DFT results

According to HLE17, TlSe-type InGaSe2 (space group I4/mcm) (started as P4/ncc) has a density of states N(E) averaged over approximately EF ± 0.4 eV of 0.146 states/eV per atom. At the vdW-DF2 level, tetragonal Sc2GeTe (space group I-42d) (remark: doubtful: it includes the strain energy of another functional's geometry) shows an E_f of -0.7 eV atom⁻¹. At the GAM level, rhombohedral CdPb4Se2Te3 (space group R3m) shows an E_f of -0.3 eV atom⁻¹. At the hybrid DFT (HSE06) level, tetragonal Ru2ZrN (space group P4/nmm) (remark: doubtful) shows a frequency of the lowest Γ-point optical mode (negative values denote imaginary frequencies) of 95.66 cm^-1.